First-principles data

Compound & Space group & System & Method & Remark & Result & experiment \\
\hline
TaRuSb & F-43m & - & SCAN+rVV10 & - & computed direct gap Eg,dir 2.146 eV & - \\
SrH2PbO2BrCl & Cm, #8 & [100] axis strained uniaxially by +2% & HSE06 hybrid DFT & - & computed direct gap Eg,dir 4.396 eV & - \\
barium aluminum vanadium oxide Ba2AlVO6 & Fm-3m, #225 & - & HSE06 hybrid DFT & - & computed direct gap Eg,dir 2.749 eV & - \\
ReAlSn intermetallic & I4mm, #107 & - & HSEsol & - & computed direct gap Eg,dir 1.490 eV & - \\
titanium nitride Ti3N4 & Pnma, #62 & - & r2SCAN+SOC & - & computed direct gap Eg,dir 0.372 eV & - \\
HfSiO4 & I4_1/amd, #141 & under biaxial strain of +2% in the (110) plane & DFT-LDA & - & computed direct gap Eg,dir 5.676 eV & - \\
Ca2C & Fm-3m & - & MS2 & - & computed direct gap Eg,dir 0.326 eV & - \\
chalcopyrite ZnGeN2 & - & under biaxial strain of +0.5% in the (001) plane & DFT-LDA & - & computed direct gap Eg,dir 1.800 eV & unstrained ZnGeN2 (Pna21): band gap = 3.3 eV (approximate value) \\
Zr3SSe5 & P3m1 & at 1 GPa & HSE06+D3(BJ) & - & computed direct gap Eg,dir 1.412 eV & - \\
YMoN3 & Ama2 & - & MN15 & - & computed direct gap Eg,dir 4.076 eV & - \\
MgAs2O6 & C2/m, #12 & cell parameters taken from MgV2O6 & HSE12s+SOC & - & computed direct gap Eg,dir 4.736 eV & - \\
zinc-blende SiGe & - & - & HSEsol & - & computed direct gap Eg,dir 2.569 eV & - \\
Mg3GeSe4 & I-42m, #121 & cell parameters taken from Mg3SnSe4 & HISS & - & computed direct gap Eg,dir 2.775 eV & - \\
ZnHg2SeTe2 & P3m1, #156 & - & PBE0 & - & computed direct gap Eg,dir 0.768 eV & - \\
strontium magnesium cadmium nitride SrMgCdN2 & I4mm, #107 & cell parameters taken from SrMgZnN2 & HSE06 hybrid DFT & - & computed direct gap Eg,dir 1.408 eV & - \\
Na2CaHfTe4 & P2/m & at 8 GPa & HSE06 hybrid DFT & - & computed direct gap Eg,dir 0.447 eV & - \\
MgZn5S4Se2 & P3m1, #156 & - & HSE06 hybrid DFT & - & computed direct gap Eg,dir 2.814 eV & - \\
InAl3As2Sb2 & R3m, #160 & - & HSE06 hybrid DFT & - & computed direct gap Eg,dir 1.086 eV & - \\
Cd4MgZnSe5Te & Cm, #8 & under biaxial strain of -2% in the (001) plane & r2SCAN0+SOC & - & computed direct gap Eg,dir 2.427 eV; strain-induced change in total energy 5.017 meV atom⁻¹; average in-plane stress (tensile positive) -1.451 GPa & - \\
chalcopyrite ZnSiAs2 & I-42d & at 1.5 GPa & HSE06 hybrid DFT & - & computed direct gap Eg,dir 1.784 eV & ZnSiAs2 (I-42d) at ambient pressure: smallest direct gap = 2.12 eV (300 K, reflectance spectra) \\
HfTi3Si2C6 & P3m1 & +1.5% biaxial strain in the (0001) plane & HSE06 hybrid DFT & - & computed direct gap Eg,dir 1.642 eV & - \\
InGa3AlAs2Sb3 & Cm, #8 & at p = 1.5 GPa & CAM-B3LYP & - & computed direct gap Eg,dir 3.575 eV & - \\
SnSb2Te4 & R-3m, #166 & under biaxial strain of -1.2% in the (0001) plane & HISS & - & computed direct gap Eg,dir 0.644 eV & - \\
AsSeCl & C2/m, #12 & at p = 3 GPa & DD-PBE0 & - & computed direct gap Eg,dir 1.817 eV & - \\
rhombohedral BaBiO3 & - & under biaxial strain of +1.5% in the (11-20) plane & HSE03 & doubtful: the cells may differ in a second way, such as a distortion that only some of them made, so their differences needn't come from the stated change & computed direct gap Eg,dir 1.615 eV & - \\
HgBe3S3Se & R3m, #160 & [11-20] axis strained uniaxially by -2% & AM05 & - & computed direct gap Eg,dir 1.151 eV & - \\
PbClI & P3m1, #156 & cell parameters taken from CaClI & r2SCANh & - & computed direct gap Eg,dir 3.485 eV & - \\
rhombohedral perovskite LaAlO3 & - & [0001] axis strained uniaxially by -0.8% & HISS & - & computed direct gap Eg,dir 6.131 eV & unstrained LaAlO3 (perovskite, R-3c): band gap = 5.6 eV \\
KBiSn2O6 & P4mm & - & HSE06 hybrid DFT & - & computed direct gap Eg,dir 3.530 eV & - \\
BeZnSeTe & Pmm2, #25 & uniaxially strained by +3.6% along [001], zero transverse strain & HSE06 hybrid DFT & - & computed direct gap Eg,dir 2.268 eV & - \\
HgScOSe & C2/m, #12 & - & TM & - & computed direct gap Eg,dir 1.406 eV & - \\
indium tin iodide In2SnI4 & C2/m, #12 & - & HSE06 hybrid DFT & - & computed direct gap Eg,dir 2.152 eV & - \\